DFT results

[r2SCAN meta-GGA] Hf4Zr3N8 (space group C2/m, No. 12), dilute P impurity: solution energy of P on the N site = 1.24 eV, ΔH_sol(P on N site) at saturation = 1.65 eV, volume change per P atom substituting for N = 9.2 Å3